DFT results

Task: estimate the r2SCAN result for NaAg₃HfTe₄ (P4̄3m).
Answer: κ_L along the highest-κ direction at 300 K (r2SCAN, BTE) 0.81 W/(m·K)

Task: estimate the r2SCAN result for YSc₂N₃ (P3̄m1).
Answer: κ_L along the highest-κ direction at 300 K (r2SCAN, BTE) 16.39 W/(m·K)

Task: estimate the r2SCAN+rVV10 result for MgZnTe₂ (I4̄2d) (temperature: 300).
Answer: κ_L along the highest-κ direction at 300 K (r2SCAN, BTE) 11.84 W/(m·K), directionally averaged lattice thermal conductivity κ_l at 300 K for a monoisotopic composition (Peierls–Boltzmann equation, r2SCAN) 12.06 W/(m·K), four-phonon scattering fraction for heat-carrying modes at 300 K from the Boltzmann transport equation with r2SCAN 19.7 %, Λ_50 at 300 K (phonon BTE, r2SCAN) 351.5 nm, κ_L along a at 300 K (BTE, r2SCAN) 11.63 W/(m·K) and lattice thermal cond. κ_latt ∥ b (T = 300 K, r2SCAN, Boltzmann eq.) 11.63 W/(m·K)

Task: estimate the r2SCAN result for CuGa₂AsTe₂ (I4̄m2).
Answer: κ_L along the highest-κ direction at 300 K (r2SCAN, BTE) 15.28 W/(m·K) and lattice thermal conductivity enhancement on isotopic purification at 300 K (r2SCAN) 2.9 %

Q: What does r2SCAN+rVV10 give for SrGa₂Te₄ (Cccm)?
A: The κ_L along the highest-κ direction at 300 K (r2SCAN, BTE) is 2.71 W/(m·K).

Task: estimate the r2SCAN result for Sc₂O₃ (R3̄c).
Answer: κ_L along the highest-κ direction at 300 K (r2SCAN, BTE) 15.54 W/(m·K)

Q: What does r2SCAN give for CuAu-I GaAlAs₂ (temperature: 300, grain: 20)?
A: The κ_L along the highest-κ direction at 300 K (r2SCAN, BTE) is 45.13 W/(m·K), the directionally averaged lattice thermal conductivity κ_l at 300 K for a monoisotopic composition (Peierls–Boltzmann equation, r2SCAN) is 43.82 W/(m·K), the four-phonon scattering fraction for heat-carrying modes at 300 K from the Boltzmann transport equation with r2SCAN is 10.1 %, the Λ_50 at 300 K (phonon BTE, r2SCAN) is 241.5 nm, the κ_L along a at 300 K (BTE, r2SCAN) is 45.13 W/(m·K) and the lattice thermal cond. κ_latt ∥ b (T = 300 K, r2SCAN, Boltzmann eq.) is 45.13 W/(m·K).
Measurements on Al0.5Ga0.5As (alloy, F-43m) find a thermal conductivity of 11 W/(m K) (alloy).

Task: estimate the r2SCAN+rVV10 result for BiSbTe3 (R3m).
Answer: κ_L along the highest-κ direction at 300 K (r2SCAN, BTE) 1.85 W/(m·K)

Q: What does r2SCAN give for alpha-MgSO₄?
A: The κ_L along the highest-κ direction at 300 K (r2SCAN, BTE) is 12.66 W/(m·K).

Task: estimate the r2SCAN result for Al2GeTe (I-42d).
Answer: κ_L along the highest-κ direction at 300 K (r2SCAN, BTE) 22.91 W/(m·K) and lattice thermal conductivity enhancement on isotopic purification at 300 K (r2SCAN) 5.51 %

Q: What does r2SCAN give for stannite Cu2ZnSiTe4 (I-42m) (temperature: 300)?
A: The κ_L along the highest-κ direction at 300 K (r2SCAN, BTE) is 9.25 W/(m·K), the directionally averaged lattice thermal conductivity κ_l at 300 K for a monoisotopic composition (Peierls–Boltzmann equation, r2SCAN) is 8.83 W/(m·K), the four-phonon scattering fraction for heat-carrying modes at 300 K from the Boltzmann transport equation with r2SCAN is 15.3 %, the Λ_50 at 300 K (phonon BTE, r2SCAN) is 142.9 nm, the κ_L along a at 300 K (BTE, r2SCAN) is 9.25 W/(m·K) and the lattice thermal cond. κ_latt ∥ b (T = 300 K, r2SCAN, Boltzmann eq.) is 9.25 W/(m·K).

Task: estimate the r2SCAN result for ZrSnO₄ (Cmmm).
Answer: κ_L along the highest-κ direction at 300 K (r2SCAN, BTE) 39.20 W/(m·K)

Q: What does r2SCAN+rVV10 give for SrZrSe3 (Pnma)?
A: The κ_L along the highest-κ direction at 300 K (r2SCAN, BTE) is 2.99 W/(m·K).

Task: estimate the r2SCAN result for MgAs₂ (I4₁22).
Answer: κ_L along the highest-κ direction at 300 K (r2SCAN, BTE) 9.18 W/(m·K)

Q: What does r2SCAN+rVV10 give for Al₄GeSb₂Te (I4̄2m)?
A: The κ_L along the highest-κ direction at 300 K (r2SCAN, BTE) is 28.81 W/(m·K).

Q: What does r2SCAN give for Hf₂(CN₂)N₂ (P3̄m1)?
A: The κ_L along the highest-κ direction at 300 K (r2SCAN, BTE) is 3.84 W/(m·K).